Computed values

Compound  Space group  Case  Functional  Formation energy with the Fermi level at midgap [eV]
KNa₂P₃O₉  P1̄  Na_K, in the growth environment that most promotes this defect  r2SCAN with HSE06 band edges  0.20
GeS₂  P4₂/nmc  S_Ge, in the growth environment that most promotes this defect  r2SCAN+rVV10 with HSE06 band edges  2.44